Q: What does DFT-PBEsol give for Bi substituting for Fe in FeIn2Se4 (I-4) (1 in 5)?
A: The ΔE$_{sub}$ is 0.2 eV.

Task: estimate the DFT-PBEsol result for copper-site iron (Fe$_{\mathrm{Cu}}$) (6-fold site) in Co$_3$Cu$_3$S$_8$ (R$\bar{3}$m, #166) (substituted fraction x = 1/6).
Answer: ΔE$_{sub}$ -1.3 eV

Q: What does rMS-RPBEl give for Tl substituting for In in InCrO2 (R-3m) (1 in 7) (remark: doubtful: it includes the strain energy of another functional's geometry)?
A: The ΔE$_{sub}$ is 0.9 eV.

Task: estimate the DFT-PBEsol result for titanium-site silver (Ag$_{\mathrm{Ti}}$) (next to 12 Co and 4 Ti) in Ti$_3$NbCo$_8$ (Cm, #8) (substituted fraction x = 1/9) (remark: doubtful: it relaxed to a cell whose proportions differ from the given one's by over 8%).
Answer: ΔE$_{sub}$ 1.6 eV

Q: What does DFT (r2SCAN) give for Hg substituting for Al in Mo3Al2C (P4132) (1 in 8)?
A: The ΔE$_{sub}$ is 1.1 eV.

Task: estimate the DFT (r2SCAN) result for oxygen-site sulfur (S$_{\mathrm{O}}$) (5-fold site) in Sr$_3$V$_2$O$_8$ (R$\bar{3}$m, #166) (substituted fraction x = 1/32).
Answer: ΔE$_{sub}$ 3.1 eV

Task: estimate the DFT (r2SCAN) result for titanium-site niobium (Nb$_{\mathrm{Ti}}$) (site 2 of 3) in SrPb$_2$Ti$_3$O$_9$ (Pm, #6) (substituted fraction x = 1/6).
Answer: ΔE$_{sub}$ 1.6 eV

Task: estimate the HSE06+D3(BJ) result for selenium-site bromine (Br$_{\mathrm{Se}}$) (6-fold site) in Sb$_{10}$Se$_3$ (R$\bar{3}$m, #166) (substituted fraction x = 1/12) (remark: doubtful: it includes the strain energy of another functional's geometry).
Answer: ΔE$_{sub}$ 0.5 eV